Within r2SCAN, interstitial O near the SiO2/4H-SiC interfaces on both polar faces (model 3) (5.6 Å into the 4H-SiC from interface 1 (4H-SiC Si face (0001) against SiO2), q=+2 bonding 1 C + 2 Si, q=-2 bonding 4 Si) (remark: one site in one model; a metastable level in HSE06; a charge may be bound only by the small cell; its depth differs with its charge; the same calculation in HSE06 missed its lab check) is found to have a transition level above valence band of 4H-SiC (-1/-2) of 1.30 eV.